Task: estimate the LAK on r2SCAN geometries result for an O vacancy holding two H (charge +1; as two H on metals; the missing O was bonded to 2 In and 2 Zn; nearest metals In at 2.0 Å, In at 2.2 Å, Zn at 2.2 Å, Zn at 2.3 Å and Ga at 3.4 Å) in low-density amorphous InGaZnO4 (5.24 g/cm³) (remark: not checked against measurements; a learned potential made the glass; this form is never the stable one in HSE06).
Answer: overall ESR hyperfine broadening from In, Ga and H nuclei (standard deviation σ) 13.9 mT, rms width of the whole ESR spectrum from In, Ga and H hyperfine coupling with the dominant nucleus omitted 8.8 mT and effective fraction of the ~170-atom cell over which the spin is delocalised (participation ratio) 0.059